With LDA, we obtain for ScLaSe2 (11-20) (R-3m, rhombohedral) (7.9 Å thick) a density of states within about 0.2 eV of the Fermi level of 0.711 states/eV per atom.
With WC, we obtain for AlCa2F8 (1 0 0) (C2/m, monoclinic) (4.4 Å thick) (remark: doubtful: the average over energy may be far from the value at the Fermi level itself, and can even change the other way) a density of states within about 0.2 eV of the Fermi level of 0.598 states/eV per atom.
With SG4, we obtain for ScNi5Al4 (P4/mmm) a density of states within about 0.2 eV of the Fermi level of 0.495 states/eV per atom.
With r2SCAN, we obtain for RuCr8 (1 1 0) (I4/mmm, tetragonal) (12.1 Å thick) a density of states within about 0.2 eV of the Fermi level of 1.059 states/eV per atom.
With HSE06, we obtain for In4Pd5Zr (1 1 0) (P4/mmm, tetragonal) (9.4 Å thick) (remark: doubtful) a density of states within about 0.2 eV of the Fermi level of 0.318 states/eV per atom.
With r2SCAN+rVV10, we obtain for Fe3Cr5 (0 1 0) (Cmmm, orthorhombic) (7.9 Å thick) (remark: doubtful: the cells may be in different spin or electronic states, so their differences needn't come from the stated change) a density of states within about 0.2 eV of the Fermi level of 0.893 states/eV per atom, a spin polarisation near the Fermi level of -19.85 % and a largest spin moment on one atom of 2.876 μB.
Calculations on fully lithiated graphite (LiC6) with r2SCAN yield a density of states within about 0.2 eV of the Fermi level of 0.152 states/eV per atom.
With r2SCAN, we obtain for Ni2Co3 (11-20) (R-3m, rhombohedral) (7.3 Å thick) a density of states within about 0.2 eV of the Fermi level of 0.849 states/eV per atom, a spin polarisation near the Fermi level of -67.74 % and a largest spin moment on one atom of 2.085 μB.